r²SCAN predicts that KNi2In9 (space group P6/mmm) has a density of 6.88 g/cm³, an energy above competing phases of 11 meV/atom, a cohesive energy of 2.84 eV/atom and a states at Fermi level of 0.30 per eV per atom.

r²SCAN+rVV10 gives Hf4SbN4Br2 (space group R-3m) a magnetic moment of 0.0 μB per atom.

r²SCAN predicts that Mg$_{14}$Ti$_7$O$_{12}$N$_9$ (space group #164) has a contrast of the reflectance between polarisations at 555 nm of 6 points.

r²SCAN+rVV10 gives TiOSe (space group #87) a formation energy of -2.2 eV per atom.

r²SCAN gives ZnIr$_2$Se$_4$ (space group #227) a shear modulus of 45 GPa and a Young's modulus of 117 GPa.

r²SCAN+rVV10 predicts that Ba4Bi2Cd2O10(O2) (space group Pm) has a formation energy of -1.9 eV per atom.

r²SCAN predicts that a Li$_2$Ti$_3$Pd$_2$CuIn$_3$(112) slab (space group #119) has a surface energy of 1.5 J/m².

r²SCAN gives Nb8MoC9 (space group I4/mmm) a shear modulus of 210 GPa and a Young's modulus of 514 GPa.

HSE predicts that GaHfNbO$_6$ (space group #14) has a volume of 11 Å³ per atom.

phonons alone in r²SCAN, at 300 K gives Hf$_3$Be$_4$C$_5$ (space group #166) a mean free path of electrons at 300 K in r2SCAN of 24.0 nm.

r²SCAN gives a NdPdSb$_2$(001) slab (space group #129) a work function of 4.7 eV.

r²SCAN+U, with HSE06's ε∞ gives Na$_8$SrCaFe$_6$(PO$_4$)$_8$ (space group #2) a highest vibration at Γ, with the longitudinal shift of 1169 cm⁻¹ and a polar coupling factor 1/ε∞ − 1/ε0 of 0.269.